HSE06 ΔSCF gives a Si atom (bonded to 3 O at 1.63 to 1.64 Å and 1 Si at 2.46 Å; 1.4 Å from the defect's centre; 3.8 Å into the amorphous SiO2 from the interface) at an O vacancy (charge 0; 4.0 Å into the amorphous SiO2 from the interface) in a stack of SiO₂ on a 4H-SiC(112̄0) substrate (remark: atoms' shifts narrowly missed their lab check; one small model of the interface; the frozen core made Si's shifts 12% too large in test molecules; includes this model's interface dipole) a ΔBE(Si 2p) vs. the interior average of defect-free 4H-SiC of 1.94 eV.
transition-state theory on r2SCAN+rVV10 predicts that the reaction C2H3O2* → CH3* + CO2 at a full inhibitor layer of acetic acid (bound by AcOH → C2H3O2* + ½ H2; 6.8 per nm²) on bare (0001) face of cobalt (cell footprint 1.47 nm²) (remark: this method missed its lab check on layers' densities and losses; faster ways of decomposing weren't searched; other bonds change too; with estimated vibrations) has a log10 of net reaction events per site per second at 150 °C, disregarding competing reactions of -14.3, a log10 of net reaction events per site per second at 250 °C, disregarding competing reactions of -9.1, a log10 of net reaction events per site per second at 350 °C, disregarding competing reactions of -5.5 and a log10 of net reaction events per site per second at 450 °C, disregarding competing reactions of -2.9.